Calculated properties

[PBEsol] IrAu8 in I4/mmm, tetragonal: volume = 16.6 Å³ per atom
[PBEsol] SrCaNI in P-6m2, hexagonal, S_I defect (next to 6 Ca), sublattice concentration 1/8: substitution energy = 1.07 eV
[r²SCAN+D3(BJ)-ATM] Sc3Zn4Al2 in C2/m, monoclinic: volume = 17.3 Å³ per atom
[HISS] ZrNb2N3 in R32, rhombohedral, C_N defect, 16.7% C doping: density of states within about 0.4 eV of the Fermi level = 0.281 states/eV per atom
[PBEsol] In5AlPSb5 in P1, triclinic, neutral Al_In defect (site 1 of 5), simulation box of 36 atoms: mean outward shift of the defect site's first shell of neighbours = -0.131 Å, largest shift of a host atom = 0.137 Å
[MACE-MPA-0+D3(BJ) (machine-learned potential)] Mg3Zn3Se4O2 in R32, rhombohedral: formation energy = -1.00 eV per atom
[PBEsol] Au4ZnGe in Fddd, neutral Ge vacancy, 36-atom cell, from the pure elements: formation energy = 0.60 eV
[HSE06] fergusonite lanthanum niobate in C2/c, monoclinic, (110) face, 4.9 Å thick film: ionization energy = 7.84 eV
[PBEsol+DMFT] Co2FeSi in Fm-3m, cubic, Cr_Fe defect, sublattice concentration 1/8: largest lasting moment of a d shell in the paramagnet = 2.902 μB, largest instantaneous moment of a d shell = 3.263 μB
[r²SCAN+D3(BJ)] monoclinic CaGe2O5, In_Ge defect (4-fold site), sublattice concentration 1/8: net spin moment of the cell = 1 μB, largest spin moment on one atom = 0.253 μB
[PBEsol] Ca2Pd6Sb3 in P-62m: formation energy = -0.62 eV per atom
[PBEsol] Y3Tl in R-3m, Sn substituting for Tl, under +0.75% of biaxial strain in the (111) plane, 1 in 9: lattice constant a = 6.816 Å, lattice constant c = 8.241 Å, mean distance from the doped site to its 12 nearest neighbours = 3.378 Å, change in volume per atom = -0.122 %
[HISS] Zr2VTe6, neutral Vac_Te defect (next to 2 V and 1 Zr) in a sheet, simulation box of 27 atoms (remark: doubtful): net spin moment of the cell = 7.451 μB
[r²SCAN] monoclinic Ba2BiSbO6, Hf_Bi defect, sublattice concentration 1/4 (remark: doubtful): substitution energy = -5.68 eV
[r²SCAN] MgCu5Ga2 in P4/mmm, tetragonal, neutral Cu_Ga defect (8-fold site), simulation box of 32 atoms: density of states within about 0.4 eV of the Fermi level = 0.265 states/eV per atom
[r²SCAN] Pb3Sn2Se5 in R-3m, rhombohedral, (11-20) face, 8.5 Å thick film: mean distance to the nearest neighbour = 2.797 Å, distance between the film's outermost nuclei = 6.742 Å, shortest distance between two atoms = 2.743 Å
[HSE06] Ac4Ag4O4SeS3 in I4mm, tetragonal: formation energy = -2.15 eV per atom
[r²SCAN] Al4As3Sb in P3m1, trigonal, neutral Li_i defect, simulation box of 64 atoms: largest shift of a host atom = 0.105 Å
[LDA] ZrSnTe3S, 2D sheet: density of states within about 0.4 eV of the Fermi level = 0.316 states/eV per atom
[HSE06] RbTiSe2, slab model of the (001) surface, with a thickness of about 8 Å, orientation given in the ordered crystal's own axes: largest spin moment on one atom = 0.839 μB
[r²SCAN+SOC] Ag2Te3 in Immm, orthorhombic, (001) face, 14.9 Å thick film: work function = 5.09 eV
[r²SCAN] Au4Ag3Bi in Pmma, orthorhombic, neutral Au_Ag defect (site 3 of 3), simulation box of 32 atoms (remark: doubtful: the cell, or its vacuum, may be too small for this result): mean outward shift of the defect site's first shell of neighbours = -0.021 Å, largest shift of a host atom = 0.323 Å
[SCAN+rVV10] Al5P2AsSb2 in Cm, monoclinic, neutral P_Al defect (next to 1 P and 3 Sb), 30-atom cell, chemical potentials of the pure elements (remark: doubtful: it includes the strain energy of another functional's geometry): formation energy = 2.13 eV
[PET-OMat-S (machine-learned potential)] iron monophosphide in C2/m, monoclinic: shear modulus (Hill average) = 72.06 GPa, Young's modulus (Hill average) = 192.3 GPa, Poisson's ratio (Hill average) = 0.334, longitudinal speed of sound in a polycrystal = 6.807 km/s, transverse speed of sound in a polycrystal = 3.396 km/s, elastic Debye temperature = 502.1 K